First-principles data

At the r2SCAN+SOC level, Pd₄MnSc₅ (P4/mmm) shows a total magnetic moment per atom of 0.32 Bohr magnetons per atom.
At the GGA-PBEsol level, Fe₃V (Pm-3n) (remark: doubtful) shows a total magnetic moment per atom of 1.25 Bohr magnetons per atom.
At the HSE level, Fe₄USi₄ (I4/m) (+2.4% (001) biaxial strain) (remark: not the ground state) shows a total magnetic moment per atom of 0.45 Bohr magnetons per atom.
At the r²SCAN level, Pt₅Cr (Pm) (uniaxially strained by +1.2% along [010]) shows a total magnetic moment per atom of 0.00 Bohr magnetons per atom.
At the sX-LDA level, CrP₂Se₆ (R3) shows a total magnetic moment per atom of 0.22 Bohr magnetons per atom.
At the HSE06+SOC level, neptunium(III) chloride (P6₃/m) shows a total magnetic moment per atom of 0.92 Bohr magnetons per atom.
According to rev-vdW-DF2, FeInI₃ (C2/m) has a total magnetic moment per atom of 0.80 Bohr magnetons per atom.
According to GGA-PBEsol, PtV (Pm-3m) (in the TiPt lattice) has a total magnetic moment per atom of 1.00 Bohr magnetons per atom.
At the BEEF-vdW level, Ni₃Fe₂Co₂ (Cm) (in the Co₂Pd₂Ni₃ lattice) shows a total magnetic moment per atom of 1.54 Bohr magnetons per atom.
At the HSE level, neptunium diselenide (P4/nmm) shows a total magnetic moment per atom of 1.31 Bohr magnetons per atom.
At the LDA level, L10 PdCo shows a total magnetic moment per atom of 1.10 Bohr magnetons per atom. In the lab, PdCo (Fm-3m) shows a saturation moment per atom of 1.16 μB (extrapolated to 0 K and infinite field, magnetic induction).
According to GGA-PBEsol, Ga₂Cu₂Eu (P4/nmm) has a total magnetic moment per atom of 1.38 Bohr magnetons per atom.
At the TM level, a 2D form of americium(III) oxybromide (biaxial strain ε_∥ = +1.5%) shows a total magnetic moment per atom of 2.00 Bohr magnetons per atom.
At the vdW-DF-C09 level, GaAu₂Fe (Fm-3m) (remark: not the ground state) shows a total magnetic moment per atom of 0.75 Bohr magnetons per atom.
According to LDA, VPt3S3Se5 (P3m1) has a total magnetic moment per atom of 0.10 Bohr magnetons per atom.
At the r²SCAN level, Ti5WCu4 (P4/mmm) shows a total magnetic moment per atom of 0.35 Bohr magnetons per atom.